{"formula": "GeO2 with an amorphous structure", "case": "reaction Ge-O + HCl → Ge-Cl + H-O of one molecule with one Ge-O bond, activated complex for one scissile bond (1.75 Å, chosen for a low TS), attacked Ge center bound to 4 O, leaving-group O to 2 Ge at 119° to the scissile bond", "xc": "r2SCAN+rVV10", "remark": "a learned potential made the glass; other bonds change too; the highest of 3 saddles; a higher saddle may lie on the way", "distance of the departing oxygen atom from the attacked germanium atom [Å]": 1.78, "distance from the molecule-derived Cl to the attacked Ge site [Å]": 3.36, "d(Cl_molecule–H_transferred) [Å]": 1.37, "O···H distance (leaving atom to transferred atom) [Å]": 1.48}